Computed values

Task: estimate the r²SCAN result for the 193Ir Mössbauer parameters of tetragonal Ca2Ir3AuGa4 (space group P-4m2).
Answer: mean isomer shift δ with respect to metallic iridium 0.59 mm/s

Task: estimate the r²SCAN result for the 193Ir Mössbauer spectrum of Y2Zr5Ir3 (space group Cmc21).
Answer: mean isomer shift δ with respect to metallic iridium 2.39 mm/s

Task: estimate the r²SCAN result for the 193Ir Mössbauer parameters of monoclinic Ta2CoIrGe2 (space group Pm).
Answer: mean isomer shift δ with respect to metallic iridium 1.45 mm/s

Q: What does r²SCAN give for the 193Ir Mössbauer spectrum of V3WIr6 (space group P21/m)?
A: The mean isomer shift δ with respect to metallic iridium is 0.95 mm/s.

Task: estimate the r²SCAN result for the 193Ir Mössbauer parameters of cubic ZrIr7 (space group Fm-3m).
Answer: mean isomer shift δ with respect to metallic iridium 0.20 mm/s

Task: estimate the r²SCAN result for the 193Ir Mössbauer parameters of tetragonal Zr2FeNiIr2Al2 (space group P-4m2).
Answer: mean isomer shift δ with respect to metallic iridium 1.16 mm/s

Q: What does r²SCAN give for the 193Ir Mössbauer parameters of tetragonal La2MgIr4Sn3 (space group P-4m2)?
A: The mean isomer shift δ with respect to metallic iridium is -0.02 mm/s.

Task: estimate the r²SCAN result for the 193Ir Mössbauer spectrum of IrAlSi (space group Pmn21).
Answer: mean isomer shift δ with respect to metallic iridium 0.68 mm/s

Q: What does r²SCAN give for the 193Ir Mössbauer parameters of hexagonal NbWIr6 (space group P-6m2)?
A: The mean isomer shift δ with respect to metallic iridium is 0.49 mm/s.

Task: estimate the r²SCAN result for the 193Ir Mössbauer parameters of tetragonal Ti2NiIr2AuAl2 (space group P-4m2).
Answer: mean isomer shift δ with respect to metallic iridium 0.69 mm/s

Task: estimate the r²SCAN result for the 193Ir Mössbauer parameters of tetragonal Y5Ir4In (space group P4/mmm).
Answer: mean isomer shift δ with respect to metallic iridium 1.42 mm/s

Q: What does r²SCAN give for the 193Ir Mössbauer parameters of orthorhombic Ba4RuIr2O10 (space group Cmc21)?
A: The mean isomer shift δ with respect to metallic iridium is -1.12 mm/s.

Q: What does r²SCAN give for the 193Ir Mössbauer parameters of rhombohedral Y3ZrIr8 (space group R3m)?
A: The mean isomer shift δ with respect to metallic iridium is 1.03 mm/s.

Q: What does r²SCAN give for the 193Ir Mössbauer spectrum of YZr2Ir3 (space group P4/mmm)?
A: The mean isomer shift δ with respect to metallic iridium is 1.35 mm/s.

Task: estimate the r²SCAN result for the 193Ir Mössbauer parameters of tetragonal MgTi2CoIr2Al2 (space group P-4m2).
Answer: mean isomer shift δ with respect to metallic iridium 1.18 mm/s

Q: What does r²SCAN give for the 193Ir Mössbauer spectrum of Sc2Ir5Si3 (space group Cmc21)?
A: The mean isomer shift δ with respect to metallic iridium is -0.08 mm/s.

Q: What does r²SCAN give for the 193Ir Mössbauer spectrum of Ca2Ir12P7 (space group P-3)?
A: The mean isomer shift δ with respect to metallic iridium is -0.88 mm/s.

Q: What does r²SCAN give for the 193Ir Mössbauer parameters of monoclinic CoIr5 (space group C2/m)?
A: The mean isomer shift δ with respect to metallic iridium is 0.26 mm/s.

Q: What does r²SCAN give for the 193Ir Mössbauer parameters of hexagonal TiIrGe (space group P-62c)?
A: The mean isomer shift δ with respect to metallic iridium is 0.83 mm/s.

Q: What does r²SCAN give for the 193Ir Mössbauer parameters of tetragonal Sc2CrIr5B2 (space group P4/mbm)?
A: The mean isomer shift δ with respect to metallic iridium is 0.28 mm/s.

Task: estimate the r²SCAN result for the 193Ir Mössbauer parameters of tetragonal SrIr2InSn (space group P4/nmm).
Answer: mean isomer shift δ with respect to metallic iridium -0.17 mm/s

Task: estimate the r²SCAN result for the 193Ir Mössbauer spectrum of Y2RhIr3P4 (space group P-4m2).
Answer: mean isomer shift δ with respect to metallic iridium 0.26 mm/s

Task: estimate the r²SCAN result for the 193Ir Mössbauer parameters of tetragonal Ca2TiIr3Ge4 (space group P-4m2).
Answer: mean isomer shift δ with respect to metallic iridium 0.60 mm/s

Task: estimate the r²SCAN result for the 193Ir Mössbauer parameters of monoclinic Sc2Ir3Al9 (space group C2/c).
Answer: mean isomer shift δ with respect to metallic iridium 0.57 mm/s